Formula & System & Method & Remark & Result \\
\hline
amorphous Ga-Zn oxide (Ga:Zn = 1:5) & Zn atom (bonded to 4 O at 1.91 to 2.16 Å) (the higher in coupling of 2 such), defect-free, quenched sample 6 & r²SCAN with semicore states & such values missed their lab check; a learned potential made the glass; the sign means little, as η is near 1 & QCC C_Q for Zn-67 31.3 MHz \\
a-In-Zn-O (cation ratio In:Zn = 1:5) & Zn atom (bonded to 4 O; 3.07 Å from the defect) at interstitial H (charge -1; as H on metal; nearest metals Zn at 1.7 Å, Zn at 1.8 Å, Zn at 2.2 Å, Zn at 2.7 Å and Zn at 2.7 Å) & DFT (r2SCAN) & such values missed their lab check; a learned potential made the glass; usually not the lowest form at this charge & QCC C_Q for Zn-67 -6.5 MHz; quadrupolar asymmetry 0.82 \\
a-In-Zn-O (cation ratio In:Zn = 1:2) & Zn atom (bonded to 4 O at 1.92 to 2.07 Å) (the lower in coupling of 2 such), melt-quench model no. 4, without defects & r²SCAN with semicore states & such values missed their lab check; a learned potential made the glass & QCC C_Q for Zn-67 -23.4 MHz \\
a-Ga-Zn-O (cation ratio Ga:Zn = 1:1) & Zn atom (bonded to 4 O; 2.38 Å from the defect) at an O vacancy (charge +2; the missing O was bonded to 2 Ga and 2 Zn; nearest metals Ga at 2.2 Å, Zn at 2.4 Å, Zn at 2.5 Å, Ga at 2.6 Å and Ga at 3.2 Å) & DFT (r2SCAN) & such values missed their lab check; a learned potential made the glass & QCC C_Q for Zn-67 -32.2 MHz; quadrupolar asymmetry 0.83 \\
amorphous oxide with a metal composition of In:Ga:Zn = 1:3:6 & Zn atom (bonded to 4 O; 3.27 Å from the defect) at an O vacancy with one H 3.7 Å away (charge -1; as H on metal; the missing O was bonded to 1 Ga and 3 Zn; the metals nearest to the vacant site are Ga at 1.3 Å, Ga at 1.7 Å, Zn at 2.3 Å, Zn at 3.3 Å and Zn at 3.4 Å) & HSE06 on r²SCAN geometries & such values missed their lab check; a learned potential made the glass; metals trap two of the electrons, and in HSE06 such forms are almost never as stable as charge +1 & QCC C_Q for Zn-67 -16.5 MHz \\
a-In-Zn-O (cation ratio In:Zn = 1:1) & Zn atom (bonded to 4 O; 3.39 Å from the defect) at an O vacancy holding one H (charge +1; as H on metal; the missing O was bonded to 1 In and 2 Zn; nearest metals Zn at 1.8 Å, In at 2.1 Å, Zn at 2.4 Å, Zn at 3.4 Å and Zn at 3.5 Å) & HSE06 on r²SCAN geometries & such values missed their lab check; a learned potential made the glass; the structure isn't a minimum in HSE06 & QCC C_Q for Zn-67 -30.4 MHz \\
a-In-Zn-O (cation ratio In:Zn = 1:3) & Zn atom (bonded to 4 O; 3.49 Å from the defect) at an O vacancy (charge +2; the missing O was bonded to 2 In and 1 Zn; nearest metals In at 2.4 Å, In at 2.4 Å, Zn at 2.7 Å, Zn at 3.0 Å and Zn at 3.4 Å) & HSE06 on r²SCAN geometries & such values missed their lab check; a learned potential made the glass & QCC C_Q for Zn-67 -23.1 MHz \\
amorphous Ga-Zn oxide (Ga:Zn = 1:2) & Zn atom (bonded to 4 O; 3.71 Å from the defect) at an O vacancy holding two H (charge 0; as two H on metals; the missing O was bonded to 4 Zn; nearest metals Zn at 1.6 Å, Zn at 1.8 Å, Zn at 2.3 Å, Zn at 2.6 Å and Zn at 3.4 Å) & HSE06 on r²SCAN geometries & such values missed their lab check; a learned potential made the glass & QCC C_Q for Zn-67 16.3 MHz \\
amorphous oxide with a metal composition of In:Ga:Zn = 2:1:3 & Zn atom (bonded to 4 O; 3.57 Å from the defect) at an O vacancy (charge +2; the missing O was bonded to 2 In and 2 Zn; nearest metals Zn at 2.1 Å, In at 2.3 Å, In at 2.3 Å, Zn at 2.4 Å and Zn at 3.5 Å) & DFT (r2SCAN) & such values missed their lab check; a learned potential made the glass & QCC C_Q for Zn-67 10.9 MHz; quadrupolar asymmetry 0.59 \\
amorphous oxide with a metal composition of In:Ga:Zn = 1:2:1 & Zn atom (bonded to 4 O at 1.96 to 2.13 Å), melt-quench model no. 8, without defects & LAK on r²SCAN geometries & such values missed their lab check; a learned potential made the glass & QCC C_Q for Zn-67 41.2 MHz \\
amorphous oxide with a metal composition of In:Ga:Zn = 4:1:1 & Zn atom (bonded to 5 O; to 4 O without the defect; 3.07 Å from the defect) at an O vacancy with one H 4.1 Å away (charge -1; as H on metal; the missing O was bonded to 3 In and 1 Ga; the metals nearest to the vacant site are In at 1.6 Å, In at 1.7 Å, In at 2.5 Å, In at 3.3 Å and In at 3.4 Å) & LAK on r²SCAN geometries & such values missed their lab check; a learned potential made the glass; it may ionize in a larger cell; metals trap two of the electrons, and in HSE06 such forms are almost never as stable as charge +1 & QCC C_Q for Zn-67 -26.8 MHz \\
amorphous InGaZnO4 (cooled at 3 K/ps) & Zn atom (bonded to 4 O; 3.03 Å from the defect) at an O vacancy (charge +2; the missing O was bonded to 1 Ga and 2 Zn; nearest metals Zn at 2.2 Å, Ga at 2.7 Å, Zn at 2.8 Å, Zn at 3.0 Å and Ga at 3.5 Å) & DFT (r2SCAN) & such values missed their lab check; a learned potential made the glass; includes a lasting rearrangement of the glass & QCC C_Q for Zn-67 28.8 MHz; quadrupolar asymmetry 0.13 \\
amorphous oxide with a metal composition of In:Ga:Zn = 1:4:1 & Zn atom (bonded to 4 O; 3.10 Å from the defect) at an O vacancy holding one H (charge +1; as H on metal; the missing O was bonded to 1 In, 1 Ga and 1 Zn; nearest metals Ga at 2.1 Å, Zn at 2.1 Å, In at 2.7 Å, Ga at 2.7 Å and Zn at 3.1 Å) & DFT (r2SCAN) & such values missed their lab check; a learned potential made the glass & QCC C_Q for Zn-67 -11.0 MHz; quadrupolar asymmetry 0.81 \\
amorphous In-Ga-Zn oxide (In:Ga:Zn = 3:2:1) & Zn atom (bonded to 5 O at 1.95 to 2.20 Å), defect-free, quenched sample 3 & r²SCAN with semicore states & such values missed their lab check; a learned potential made the glass & QCC C_Q for Zn-67 -14.4 MHz \\
amorphous In-Ga-Zn oxide (In:Ga:Zn = 2:1:2) & Zn atom (neighbours O at 1.93, 1.96 and 2.05 Å; H at 1.64 Å; nearest metal In at 2.91 Å; 1.64 Å from the defect) at an O vacancy holding two H (charge 0; as two H on metals; the missing O was bonded to 3 In and 1 Zn; nearest metals In at 2.0 Å, Zn at 2.1 Å, In at 2.2 Å, In at 2.3 Å and Zn at 3.6 Å) & DFT (r2SCAN) & such values missed their lab check; a learned potential made the glass & QCC C_Q for Zn-67 23.4 MHz; quadrupolar asymmetry 0.09 \\
amorphous oxide with a metal composition of In:Ga:Zn = 1:1:4 & Zn atom (bonded to 4 O; 3.68 Å from the defect) at an O vacancy holding two H (charge +2; as one H on metal and a hydroxyl; the missing O was bonded to 2 In and 2 Zn; nearest metals In at 1.9 Å, Zn at 2.1 Å, Zn at 2.2 Å, Ga at 3.1 Å and In at 3.2 Å) & LAK on r²SCAN geometries & such values missed their lab check; a learned potential made the glass & QCC C_Q for Zn-67 17.5 MHz \\
amorphous In-Zn oxide (In:Zn = 2:1) & Zn atom (bonded to 5 O; 3.31 Å from the defect) at an O vacancy holding one H (charge -1; as H on metal; the missing O was bonded to 3 In; nearest metals In at 1.7 Å, In at 2.3 Å, In at 2.5 Å, In at 3.0 Å and In at 3.0 Å) & DFT (r2SCAN) & such values missed their lab check; a learned potential made the glass; the structure isn't a minimum in HSE06; it may ionize in a larger cell; metals trap two of the electrons, and in HSE06 such forms are almost never as stable as charge +1 & QCC C_Q for Zn-67 -19.1 MHz; quadrupolar asymmetry 0.64 \\
amorphous oxide with a metal composition of In:Ga:Zn = 5:1:6 & Zn atom (bonded to 5 O at 1.89 to 2.35 Å), melt-quench model no. 7, without defects & LAK on r²SCAN geometries & such values missed their lab check; a learned potential made the glass & QCC C_Q for Zn-67 -30.1 MHz \\
amorphous In-Ga-Zn oxide (In:Ga:Zn = 2:3:1) & Zn atom (with a share of the trapped electrons; neighbours O at 2.00, 2.01 and 2.13 Å; nearest metal Ga at 2.45 Å; 1.63 Å from the defect) at an O vacancy (charge 0; the missing O was bonded to 2 In, 1 Ga and 1 Zn; nearest metals Zn at 1.6 Å, Ga at 1.7 Å, In at 2.4 Å, In at 2.6 Å and In at 3.5 Å) & LAK on r²SCAN geometries & such values missed their lab check; a learned potential made the glass & QCC C_Q for Zn-67 22.9 MHz; quadrupolar asymmetry 0.62 \\
amorphous oxide with a metal composition of In:Ga:Zn = 3:1:1 & Zn atom (bonded to 4 O; 3.85 Å from the defect) at an O vacancy (charge 0; the missing O was bonded to 2 In and 2 Zn; nearest metals Zn at 1.6 Å, Zn at 1.8 Å, In at 1.8 Å, In at 2.5 Å and Zn at 3.7 Å) & DFT (r2SCAN) & such values missed their lab check; a learned potential made the glass; the sign means little, as η is near 1 & QCC C_Q for Zn-67 21.1 MHz; quadrupolar asymmetry 0.91 \\
a-In-Zn-O (cation ratio In:Zn = 5:1) & Zn atom (bonded to 4 O; 2.46 Å from the defect) at interstitial H (charge +1; as a hydroxyl; nearest metals Zn at 2.5 Å, Zn at 2.5 Å, In at 2.7 Å, In at 2.7 Å and In at 2.8 Å) & LAK on r²SCAN geometries & such values missed their lab check; a learned potential made the glass & QCC C_Q for Zn-67 24.2 MHz \\